Simulation summary

| Compound | Space group | Functional | Result |
|---|---|---|---|
| MgLaPd2 | R-3m, No. 166 | SevenNet-0 (machine-learned potential) | isotropic shear modulus μ (Hill approximation) 23.58 GPa; Young's modulus E in the Hill approximation 64.10 GPa; elastic stiffness coefficient c11 116.2 GPa; elastic stiffness coefficient c12 62.04 GPa; elastic stiffness coefficient c13 62.16 GPa; elastic stiffness coefficient c33 86.02 GPa |
| Pd4Ag2Au | C2 | DFT-PBEsol | calculated VBM–CBM gap 0.0 eV |